Calculated properties

Formula  Symmetry  System  measured  Functional  Remark  Ionization potential [eV]
gamma-MnO2  C2/m  (001) surface, 6.0 Å film  -  HISS  not the ground state  9.15
(0 0 1)-oriented HgKS surface  C2/m, no. 12  thickness t = 21.3 Å  -  PBE0@PBE  -  3.85
(0 1 0)-oriented AgCs2NbS4 surface  Fddd, no. 70  thickness t = 17.6 Å  -  DFT-LDA  -  4.73
(1 0 0)-oriented BeP2Sr2 surface  Cmc2_1, no. 36  thickness t = 3.9 Å  -  DFT (PBEsol)  -  4.20
strontium tellurate (SrTeO4)  Pbcn, no. 60  (0 0 1) surface plane, thickness t = 7.6 Å  -  HSE06 hybrid DFT  -  7.69
InS3Si  C2/m, no. 12  two-dimensional (2D) nanosheet, 1-layer  -  HSE06+D3  doubtful: this method may have relaxed the cell to another structure than the given one  6.39
germanium diiodide (GeI2)  R-3m, no. 166  two-dimensional (2D) nanosheet, 2L  -  rVV10  -  6.03
(11-20)-oriented Pb2SrTe3 surface  P-3m1, no. 164  thickness t = 9.2 Å  -  DFT (PBEsol)  -  4.64
STeW  -  two-dimensional (2D) nanosheet  -  r2SCAN+rVV10  -  5.15
(1 0 0)-oriented ordered RbCl0.8I0.2 surface  C2/m, no. 12  thickness t = 13.6 Å  -  DFT (PBEsol)  -  4.41
magnesium molybdate (MgMoO4)  C2/c, no. 15  two-dimensional (2D) nanosheet, 1-layer  -  rVV10  -  8.09
(1 0 0)-oriented α-vanadium pentoxide surface  -  thickness t = 5.3 Å  -  HISS  -  10.11
(11-20)-oriented ordered Mg0.5Hg0.25Zn0.25Te surface  P3m1, no. 156  thickness t = 4.5 Å  -  HSEsol  -  6.22
(1 1 0)-oriented rock-salt lithium iodide surface  -  thickness t = 8.4 Å  LiI (Fm-3m): ionisation energy = 7.3 eV (photoemission threshold)  DFT (PBEsol)  -  5.84
astatine (At)  Cmce, no. 64  two-dimensional (2D) nanosheet, 4L  -  PBEsol+D3(BJ)  -  5.73
(11-20)-oriented Ca2Cl2Te surface  P-3m1, no. 164  thickness t = 9.0 Å  -  r2SCAN meta-GGA  -  4.94
(10-11)-oriented O12Sc6Te surface  R-3, no. 148  thickness t = 11.8 Å  -  DFT (PBEsol)  -  6.22
(1 0 0)-oriented ordered Ga0.2Al0.8As0.8Sb0.2 surface  I-4m2, no. 119  thickness t = 4.1 Å  -  HSE06 hybrid DFT  -  5.49
PbZrO3  P21/c  (110) surface, 8.7 Å film  -  HSE06 hybrid DFT  -  5.54
(11-20)-oriented Cl6LaNa3 surface  R-3, no. 148  thickness t = 10.5 Å  -  DFT (PBEsol)  -  6.88
(0 1 0)-oriented Ag2SeSiTe2 surface  Cmc2_1, no. 36  thickness t = 11.1 Å  -  DFT (PBEsol)  -  5.05
barium pyrovanadate (Ba2V2O7)  C2/m, no. 12  (1 1 0) surface plane, thickness t = 18.5 Å  -  vdW-DF3-opt2  -  5.84
CrI6LiRb2  -  (10-10) surface slab, ~14 Å thick, indexed on the ordered crystal's axes, outermost I replaced by Br  -  r2SCAN meta-GGA  -  5.40
BiF2Cl  Cmcm  (001) surface, 7.2 Å film  -  HSEsol  -  8.90
(11-20)-oriented CdPb3S2Se2 surface  R-3m, no. 166  thickness t = 4.2 Å  -  r2SCAN meta-GGA  -  5.16
MgZn2O3  P-3m1  (11-20) surface, 6.0 Å film  -  DFT (PBEsol)  -  4.97
Si2Se  Cmcm  sheet, 1 layer  -  HSE06 hybrid DFT  -  5.22
(1 0 0)-oriented ordered In0.6Ga0.2Al0.2Sb surface  Imm2, no. 44  thickness t = 9.0 Å  -  HISS  -  5.15
USeO5  P21/m  sheet, 1 layer  -  r2SCAN+D3(BJ)  -  7.58
zinc selenide (ZnSe)  Pmmn, no. 59  (0 1 0) surface plane, thickness t = 12.3 Å  ZnSe (F-43m): ionisation energy = 6.82 eV (vacuum-cleaved surface)  SCAN+rVV10  -  5.85
HfZr2TiS8  P2  sheet, 2 layers  -  HSE06+D3  -  6.86
(1 1 0)-oriented AtK2LaO6 surface  Fm-3m, no. 225  thickness t = 6.1 Å  -  HSE06 hybrid DFT  -  6.56